DFT results

With LDA+SOC, we obtain for CaLa₂SnN (#123) (remark: doubtful: it includes the strain energy of another functional's geometry) an energy of formation of -1.14 eV/atom.